Computed values

Crystal & Symmetry & Functional & Frequency of the lowest Γ-point optical mode (negative values denote imaginary frequencies) [1/cm] \\
\hline
As$_{2}$FeAlO$_{6}$ & R3m, no. 160 & PET-OMat-S (machine-learned potential) & 70.25 \\
Ag2TaNbO6 & R-3 & SevenNet-l3i5 (machine-learned potential) & -126.5 \\